| Compound | System | Functional | Remark | Result |
|---|---|---|---|---|
| amorphous SiO2 with 4.1 OH per nm² | C atom (in C5H13O2Si; bonded to 2 H, C and Si) of the adsorbed product of the step O-H* + Si(nPr)(OMe)3 → O-Si(nPr)(OMe)2* + MeOH, coverage 0.69 per nm² | r²SCAN ΔSCF on r²SCAN+rVV10 geometries | its lab check passed, but had no case like this; one small patch, and a learned potential made the glass; the surface is metastable, as it has a lower form; the product may have lower forms | binding energy Eb of the carbon 1s level with respect to the vacuum level of the surface without adsorbates (calibrated to one measured line) 290.38 eV |
| (0001) surface of β-Si3N4 with NH2 and NH coverages of 6.0 and 6.0 nm⁻² | C atom (in C6H18N3Zr; bonded to 3 H and N; one of 6 alike) of the adsorbed product of the step N-H* + Zr(NMe2)4 → N-Zr(NMe2)3* + HNMe2, coverage 0.67 per nm² | r²SCAN ΔSCF on r²SCAN+rVV10 geometries | its lab check passed, but had no case like this; the product may have lower forms | binding energy Eb of the carbon 1s level with respect to the vacuum level of the surface without adsorbates (calibrated to one measured line) 289.17 eV |
| hydroxylated monoclinic HfO2(-111) surface (2.3 terminal OH/nm², 2.3 bridging OH/nm²) | C atom (bonded to O and W, and to O of the surface) of intact adsorbed W(CO)6, coverage 0.76 per nm² | r²SCAN ΔSCF on r²SCAN+rVV10 geometries | its lab check passed, but had no case like this; a bond of the surface opens; less sure, as electrons probably drifted into a level that the hole pulls down | binding energy Eb of the carbon 1s level with respect to the vacuum level of the surface without adsorbates (calibrated to one measured line) 292.25 eV |
| clean Cu(111) | C atom (bonded to 3 H and C) of intact adsorbed BuNH2, coverage 1.14 per nm² | PBEsol ΔSCF on r²SCAN+rVV10 geometries | its lab check passed, but had no case like this; the hole is probably overscreened in this small cell | binding energy Eb of the carbon 1s level with respect to the Fermi energy after calibration to one experimental line 284.84 eV |
| bare Ir(111) | C atom (in C8H13Pt; bonded to H and 2 C, and to Ir of the surface; one of 2 alike) of the adsorbed product of the step Pt(MeCp)Me3 → Pt(MeCp)Me2* + Me*, coverage 0.98 per nm² | PBEsol ΔSCF on r²SCAN+rVV10 geometries | its lab check passed, but had no case like this; the product may have lower forms | binding energy Eb of the carbon 1s level with respect to the Fermi energy after calibration to one experimental line 283.81 eV |
| Si(100)-p(2×2) (clean, buckled dimers) | C atom (bonded to 3 H and S) of intact adsorbed MeSH, coverage 0.85 per nm² | r²SCAN ΔSCF on r²SCAN+rVV10 geometries | its lab check passed, but had no case like this; at best metastable, as a reacted form is lower; less sure, as electrons probably drifted into a level that the hole pulls down | binding energy Eb of the carbon 1s level with respect to the vacuum level of the surface without adsorbates (calibrated to one measured line) 290.74 eV |
| InGaZnO4 (amorphous, bare surface) | C atom (bonded to 2 H, O and C; C-O 1.46 Å, C-C 1.51 Å) of intact adsorbed Si(OEt)4, coverage 0.86 per nm² | HSE06 ΔSCF on r²SCAN+rVV10 geometries | its lab check passed, but had no case like this; one small patch, and a learned potential made the glass; at best metastable, as a reacted form is lower | binding energy Eb of the carbon 1s level with respect to the vacuum level of the surface without adsorbates (calibrated to one measured line) 292.49 eV |
| (0001) face of ruthenium with 25% of its hcp hollows filled by oxygen in a 2×2 superstructure | C atom (bonded to 2 O and C) of intact adsorbed acetic acid, coverage 0.99 per nm² | RPBE ΔSCF on r²SCAN+rVV10 geometries | - | binding energy Eb of the carbon 1s level with respect to the Fermi energy after calibration to one experimental line 287.45 eV |
| clean NiSi(010) (Pnma setting, b the shortest axis) | C atom (bonded to 2 H and 2 C) of intact adsorbed EtCOOH, coverage 0.89 per nm² | RPBE ΔSCF on r²SCAN+rVV10 geometries | its lab check passed, but had no case like this; the thin slab distorts; the surface is metastable, as it has a lower form; at best metastable, as a reacted form is lower; a bond of the surface opens | binding energy Eb of the carbon 1s level with respect to the Fermi energy after calibration to one experimental line 284.79 eV |
| clean NiAl(110) | C atom (bonded to 3 H and N; one of 3 alike) of intact adsorbed AlH3(NMe3), coverage 1.08 per nm² | RPBE ΔSCF on r²SCAN+rVV10 geometries | its lab check passed, but had no case like this; the hole is probably overscreened in this small cell; a charge-transfer final state, so the main line may lie higher | binding energy Eb of the carbon 1s level with respect to the Fermi energy after calibration to one experimental line 287.12 eV |
| clean RuAl(110) | C atom (in C5MoO5; bonded to O and Mo, and to 2 Ru of the surface; one of 2 alike) of reacted Mo(CO)6 (split into C5MoO5 (on Al and Ru) and CO (on Al and Ru)), coverage 1.00 per nm² | PBEsol ΔSCF on r²SCAN+rVV10 geometries | its lab check passed, but had no case like this; other products may be lower | binding energy Eb of the carbon 1s level with respect to the Fermi energy after calibration to one experimental line 285.43 eV |
| clean Mo(110) | C atom (in C4H12NSi; bonded to 3 H and Si; C-Si 1.91 Å) of reacted SiMe3(NMe2) (split into C4H12NSi (on Mo) and CH3 (on Mo)), coverage 0.89 per nm² | PBEsol ΔSCF on r²SCAN+rVV10 geometries | its lab check passed, but had no case like this; other products may be lower | binding energy Eb of the carbon 1s level with respect to the Fermi energy after calibration to one experimental line 284.05 eV |
| clean Rh(111) | C atom (in CH3; bonded to 3 H, and to 3 Rh of the surface) of reacted GaMe3 (split into CH3Ga (on Rh) and 2 × CH3 (on Rh)), coverage 1.01 per nm² | RPBE ΔSCF on r²SCAN+rVV10 geometries | its lab check passed, but had no case like this; other products may be lower | binding energy Eb of the carbon 1s level with respect to the Fermi energy after calibration to one experimental line 284.15 eV |